Calculated properties

TMS-functionalized α-cristobalite SiO2(101) with 2.4 O-TMS and 2.4 OH per nm², C atom (in C7H6O; bonded to H, O and C, and to C of the surface) of reacted benzaldehyde (turned into C8H9O (with CH3 from the slab, on Si)), adsorbed at a surface density of 0.61 × 10¹⁴ per cm²
functional: HSE06 ΔSCF on r2SCAN+rVV10 geometries
remark: not checked against measurements; one of several forms of this termination; other products may be lower
core-level C 1s binding-energy shift (relative to C bonded to H, O and C in gaseous benzaldehyde): -1.84 eV

bare Ru(0001) slab, C atom (bonded to H, 2 C and Mg; one of 2 alike) of intact adsorbed MgCp2, adsorbed at a surface density of 0.99 × 10¹⁴ per cm²
functional: PBEsol ΔSCF on r2SCAN+rVV10 geometries
remark: not checked against measurements; partly dissociated, with a bond stretched by over 18%
core-level C 1s binding-energy shift (relative to C bonded to H, 2 C and Mg in gaseous MgCp2, after adding the adsorbate-free surface's work function): -0.43 eV

Mo(110), with half a layer of O in threefold hollows (2×1), C atom (bonded to O and Ru, and to 2 Mo of the surface) of intact adsorbed tricarbonyl(2,3-dimethylbutadiene)ruthenium, coverage 0.89 per nm²
functional: RPBE ΔSCF on r2SCAN+rVV10 geometries
remark: not checked against measurements; at best metastable, as a reacted form is lower
core-level C 1s binding-energy shift (relative to C bonded to O and Ru in gaseous Ru(dmbd)(CO)3, after adding the adsorbate-free surface's work function): -3.09 eV